Calculated properties

Formula & Space group & Case & Functional & Remark & Result \\
\hline
amorphous In$_2$O$_3$ (a-In$_2$O$_3$) & - & O atom (bonded to 3 In; 3.61 Å from the defect) at interstitial H (charge -1; as a hydroxyl; nearest metals In at 2.6 Å, In at 2.7 Å, In at 2.8 Å, In at 3.5 Å and In at 3.6 Å) & LAK on r²SCAN geometries & such values missed their lab check; a learned potential made the glass; the structure isn't a minimum in HSE06; it may ionize in a larger cell; metals trap two of the electrons, and in HSE06 such forms are almost never as stable as charge +1; includes a lasting rearrangement of the glass & quadrupole coupling C_Q of ¹⁷O 5.21 MHz \\
cobalt silicide CoSi$_2$ & Fm$\bar{3}$m, No. 225 & suspended (100)-oriented film, 1.24 nm in thickness,, 9 atomic layers, Si-terminated on both sides, ordered O adlayer of 7.1 atoms/nm² on the top surface & r2SCAN & magnetic here, unlike the bulk, perhaps spuriously & density of states at the Fermi level (per atom of the conductor) 0.309 states/(eV atom) \\
hydrogen-passivated Ge(100)-2×1 surface with one hydrogen atom on each dimer atom & - & etch step (*Ge)2(*GeH)Ge• + PF5(g) → (*Ge)2(*GeH)GeF + PF4(g) (the dangling bond taking F from PF5), supercell cross-section 1.28 nm² & rev-vdW-DF2//r²SCAN+rVV10 & r2SCAN+rVV10 missed its lab check on barriers; a state is metallic, and so sensitive to the k-mesh; other bonds change too; semilocal DFT tends to lower or remove radicals' barriers & activation barrier (from the adsorbed state) 0.66 eV; transition-state energy (relative to the separated reactants) -0.12 eV; reverse barrier (from the adsorbed products) 0.04 eV; overall barrier (largest rise from any state to a later one, desorption included) 1.36 eV \\
polar orthorhombic (Pca21) ZrO2 with Ba on 3.12% of the cation sites and W on 3.12% of the cation sites & - & stress-free, one quasi-random Zr30BaWO64 cell & LDA & - & mean static permittivity (at fixed strain) 26.6; static permittivity along the long axis a (at fixed strain) 22.8; static permittivity along b (at fixed strain) 29.4; static permittivity along the polar axis c (at fixed strain) 27.6 \\
a shorted capacitor of wurtzite Al0.67Sc0.33N (0001) between Pt(111) electrodes & - & 8 cation planes thick, ordered alloy with zigzag chains of the rarer cation, fcc Pt strained to fit the film, abrupt single-domain model, polarized from bottom to top, with one added H atom in the layer of cation plane 3 from the bottom, one per 55 Å², neutral cell, planes counted from the interface that the polarization points away from & r²SCAN+rVV10 & not checked against measurements & mean cation Bader charge in cation plane 1 2.23 e; mean cation Bader charge in cation plane 2 2.23 e; mean cation Bader charge in cation plane 3 2.23 e; mean cation Bader charge in cation plane 4 2.23 e; mean cation Bader charge in cation plane 5 2.23 e; mean cation Bader charge in cation plane 6 2.23 e \\
Mo(110) with 0.5 ML O in threefold hollows, (2×1) & - & one impact of a neutral 50 eV Ar atom, incident normally, aim point 0.1 Å from the uppermost atom, O, path passing O 1.1 Å above the top at 0.10 Å and Mo at the top at 1.65 Å, slab at 0 K, depth is distance below the host's highest atom, negative above it & r²SCAN molecular dynamics & one trajectory, not a mean & depth of the projectile (at 0.8 fs) -4.44 Å; depth of the projectile (at 5 fs) -3.79 Å; depth of the projectile (at 9.2 fs) -3.14 Å; depth of the projectile (at 13.6 fs) -2.49 Å; depth of the projectile (at 17.7 fs) -1.99 Å; depth of the projectile (at 20 fs) -1.77 Å \\
thermal ALD of NiAl on Al-terminated NiAl(100) from Ni(dmap)2, then Al(C2H5)3 & - & doses: 10 Pa for 2 s then 100 Pa for 10 s, with 5 s purges, dmap: 1-dimethylamino-2-propoxide & a mean-field microkinetic model on RPBE//rev-vdW-DF2 (worse than guessing on published processes) & this model missed its lab check; growth from the precursor alone may be false; the precursor already loosens a ligand as it lands; the model has no sink for the precursor's carbon, so any that stays limits growth; saturation is unsure, as dense layers rebuild the surface; unlimited, CVD-like growth from an endless supply of gas, with solid C favoured; the amount may depend on the film's assumed reach & net Al growth per cycle (200 °C) 9.7 atoms/nm²; net Ni growth per cycle (200 °C) 12 atoms/nm² \\
gaseous Ni(MeCp)(OH) & - & name: hydroxo(methylcyclopentadienyl)nickel & binary-encounter-Bethe (BEB) theory on G0W0 levels//ωB97X-D3(BJ) & not checked against measurements & total electron-impact ionization cross section at 70 eV 19.5 Å²; total electron-impact ionization cross section at 100 eV 19.6 Å²; total electron-impact ionization cross section at 200 eV 16.6 Å²; total electron-impact ionization cross section at 500 eV 10.4 Å²; total electron-impact ionization cross section at 1000 eV 6.49 Å² \\
monoclinic ZrO$_2$ & - & La–Nb complex (LaZr–NbZr), charge +1, spin 1/2, about C1 symmetry, nucleus: Zr with 7 O at 2.03 to 2.32 Å, 2.23 Å from the atom with the most spin & DD-PBE0 on HSE06 geometries & a lower, rearranged state exists & quadrupole coupling eQVzz/h of ⁹¹Zr 26.2 MHz; net spin on the atom (in its Voronoi cell) 0.004 electrons \\
MgAl$_2$O$_4$ spinel & Fd$\bar{3}$m, No. 227 & substitutional P impurity at the Al site (PAl) & HSE06 & the host's gap may be too narrow & transition level above valence band (+2/0) 4.68 eV; transition level below conduction band (+2/0) 2.51 eV \\
3C-SiC & - & substitutional Mg impurity at the Si site (MgSi), 3C polytype, charge 0, spin 1, about C3v symmetry, nucleus: Si with 4 C at 1.89 Å, 3.43 Å from the atom with the most spin, mean of 3 alike & HSE06 & - & net spin on the atom (in its Voronoi cell) -0.001 electrons; net p spin on the atom (in its PAW sphere) -0.001 electrons; net d spin on the atom (in its PAW sphere) 0.001 electrons \\
hydroxylated monoclinic HfO$_2$(001) with 7.6 bridging OH/nm² & - & reaction O-H* + Ta(NtBu)(NEt2)3 → O-Ta(NtBu)(NEt2)2* + HNEt2 (first ligand exchange), periodic surface cell, 1.06 nm² & HSE06-D3(BJ)//r²SCAN+rVV10 & not checked against measurements & adsorption energy before reaction (negative if bound) -1.90 eV; reaction energy (from the separated reactants to the separated products) -1.08 eV; reaction energy (from the separated reactants to the separated products, at the best site found) -2.80 eV; reaction energy (from the separated reactants to the adsorbed products, before desorption) -2.04 eV; desorption energy of the gaseous product 0.96 eV \\